NaYTe₂ in R-3m
functional: r2SCAN+rVV10
calculated density: 4.87 g/cc
energy relative to competing phases: -111 meV/atom
cohesion energy: 4.19 eV per atom

Cu₃SiSe₄ in I-42m
functional: DFT (r2SCAN)
calculated density: 5.41 g/cc
energy relative to competing phases: -16 meV/atom
cohesion energy: 3.67 eV per atom
density of states at the Fermi energy: 0.69 per eV per atom

RhSbTe in P2₁3
functional: r2SCAN+rVV10
calculated density: 8.81 g/cc
energy relative to competing phases: -66 meV/atom
cohesion energy: 4.24 eV per atom
lab value: RhSbTe (pyrite type): density = 8.96 g/cm³ (298 K, X-ray density)

HgInSbTe in R3m
functional: r2SCAN+rVV10
calculated density: 6.74 g/cc
energy relative to competing phases: 26 meV/atom
cohesion energy: 2.37 eV per atom
density of states at the Fermi energy: 0.00 per eV per atom

clinopyroxene CaCoGe₂O₆
functional: DFT (r2SCAN)
calculated density: 4.75 g/cc
energy relative to competing phases: 17 meV/atom
cohesion energy: 5.21 eV per atom

Li6Be3(BO3)4 in P-1
functional: DFT (r2SCAN)
calculated density: 2.37 g/cc
energy relative to competing phases: -5 meV/atom
cohesion energy: 5.82 eV per atom

Ag₄TeSe₅ in I4/m
functional: DFT (r2SCAN)
calculated density: 7.24 g/cc
energy relative to competing phases: 17 meV/atom
cohesion energy: 2.72 eV per atom
density of states at the Fermi energy: 0.45 per eV per atom

LaBiSe₃ in Pnma
functional: r2SCAN+rVV10
calculated density: 6.93 g/cc
energy relative to competing phases: 28 meV/atom
cohesion energy: 4.35 eV per atom

LaTe3 in Cmcm
functional: optB86b-vdW
calculated density: 6.76 g/cc
energy relative to competing phases: -11 meV/atom
density of states at the Fermi energy: 0.24 per eV per atom
lab value: density = 6.88 g/cm³ (orthorhombic (pseudotetragonal))

YTiSi in P4/nmm, no spin
functional: r2SCAN+rVV10
calculated density: 4.46 g/cc
cohesion energy: 5.42 eV per atom
density of states at the Fermi energy: 0.971 per eV per atom

Pr3Ag4Sn4 in Immm
functional: DFT (r2SCAN)
calculated density: 8.14 g/cc
energy relative to competing phases: -38 meV/atom
density of states at the Fermi energy: 0.20 per eV per atom

Mg₃N₂ in P-3m1
functional: DFT (r2SCAN)
calculated density: 2.93 g/cc
cohesion energy: 3.73 eV per atom
lab value: Mg3N2 (Ia-3): density = 2.71 g/cm³ (specific gravity), cohesive energy = 439.58 kcal/mol (0 K)

ZrCuSn in Pnma
functional: DFT (r2SCAN)
calculated density: 8.12 g/cc
energy relative to competing phases: -28 meV/atom
cohesion energy: 4.69 eV per atom
density of states at the Fermi energy: 0.39 per eV per atom

Ca₇Ce₈Re₈InH₄₈ in F-43m
functional: DFT (r2SCAN)
calculated density: 6.39 g/cc
energy relative to competing phases: -2 meV/atom
cohesion energy: 3.64 eV per atom

Hg3BeS4 in I-42m
functional: r2SCAN+rVV10
calculated density: 6.94 g/cc
energy relative to competing phases: 53 meV/atom
cohesion energy: 2.72 eV per atom

In₂SeS in P3m1
functional: rev-vdW-DF2
calculated density: 4.32 g/cc
energy relative to competing phases: 113 meV/atom

CaNiSi in P2₁/c
functional: DFT (r2SCAN)
calculated density: 3.79 g/cc
energy relative to competing phases: -5 meV/atom
cohesion energy: 4.40 eV per atom
density of states at the Fermi energy: 0.29 per eV per atom

Ti2ZnN in Cmcm
functional: r2SCAN+rVV10
calculated density: 5.82 g/cc
energy relative to competing phases: -7 meV/atom
cohesion energy: 5.29 eV per atom
density of states at the Fermi energy: 0.52 per eV per atom

BeGa2S4 in I-4
functional: DFT-PBEsol
calculated density: 3.51 g/cc
energy relative to competing phases: -13 meV/atom

Ta13W3 in Pm-3m
functional: DFT (r2SCAN)
calculated density: 17.17 g/cc
energy relative to competing phases: 21 meV/atom
cohesion energy: 7.99 eV per atom
density of states at the Fermi energy: 1.04 per eV per atom

HgSbAs in R3m
functional: r2SCAN+rVV10
calculated density: 7.66 g/cc
energy relative to competing phases: 75 meV/atom
cohesion energy: 2.13 eV per atom
density of states at the Fermi energy: 0.18 per eV per atom

ZrSi2-type HfGe₂
functional: DFT (r2SCAN)
calculated density: 10.08 g/cc
energy relative to competing phases: -22 meV/atom
cohesion energy: 5.21 eV per atom
density of states at the Fermi energy: 0.26 per eV per atom

Au₂Ga in Cmc2₁
functional: DFT-PBEsol
calculated density: 15.31 g/cc
energy relative to competing phases: -5 meV/atom
density of states at the Fermi energy: 0.16 per eV per atom

Ag₁₆Mg₈Ge₇SiO₃₂ in I-4
functional: DFT (r2SCAN)
calculated density: 5.65 g/cc
energy relative to competing phases: 43 meV/atom
cohesion energy: 4.37 eV per atom